Calculated properties

bare monoclinic HfO2(001), surface Hf atom (bonded to 6 O, and to F of the adsorbate; 1.1 Å below the adsorbate-free surface's top heavy atom) beside intact adsorbed SiF4, coverage 0.95 per nm² by r2SCAN ΔSCF on r2SCAN+rVV10 geometries (remark: its lab check passed, but had no case like this; the surface is metastable, as it has a lower form; its calibration, in a metal, may not carry over; at best metastable, as a reacted form is lower; a bond of the surface opens; less sure for a transition metal in a compound) => core-level Hf 4f7/2 binding energy (from the vacuum level of the adsorbate-free surface, calibrated to one measured line) 22.40 eV